Simulation summary

compound, symmetry, case, theory, remark, ΔH_f [eV atom⁻¹]
MoCo2, "P6_3/mmc, no. 194", -, MACE-MPA-0 (machine-learned potential), -, 0.02
ZnCdHg4S2Se4, "Cm, no. 8", -, PET-MAD-S 1.6+D3(BJ) (machine-learned potential), -, -0.45
Ti4SiC2, "Cmcm, no. 63", -, PBEsol, -, -0.86
tetragonal Ru2Ge3, -, -, r2SCAN, -, -0.33
SrYPt2P2, "P-3m1, no. 164", -, OFR2, doubtful: it includes the strain energy of another functional's geometry, -1.31
Sr2Mn4Si3Ge, "Amm2, no. 38", -, SevenNet-l3i5 (machine-learned potential), doubtful: it relaxed to a cell whose proportions differ from the given one's by over 8%, -0.36
In3GaTe2Se2, -, 2D sheet, SCAN, doubtful: it includes the strain energy of another functional's geometry, -0.48
Au2SnBi, "Pmmn, no. 59", -, r²SCAN+SOC, -, -0.06
VP2S6, R3, -, r²SCAN+rVV10, -, -0.57
L21 TiPd2Al, -, -, r2SCAN, -, -0.78
Sr2Pt2SiGe5, "Amm2, no. 38", -, vdW-DF-C09, doubtful: it includes the strain energy of another functional's geometry, -0.69
Ba2Sr6Mg, "Immm, no. 71", -, AM05, doubtful: it includes the strain energy of another functional's geometry, 0.02